ZnTe(110)/As2Te3(201) stack
functional: r²SCAN+rVV10 with HSE06 band edges
valence offset (film less substrate): -0.0430 eV
conduction offset (film less substrate): 1.33 eV

R-3m LiCoO2(10-14) on Fd-3m ZnGa2O4(100), fit 2
functional: r²SCAN+rVV10 with HSE06 band edges
valence offset (film less substrate): 2.80 eV
conduction offset (film less substrate): 2.64 eV

Ag2BaSnSe4(010) with a Pt(111) overlayer
functional: r²SCAN+rVV10
remark: this method failed a lab check: work of separation
work of separation: 1.69 J/m²

1L-SnS/1L-MoTe2
functional: HSE06 with r²SCAN's spin-orbit shift
calculated lower sheet's gap: 1.37 eV
calculated upper sheet's gap: 2.13 eV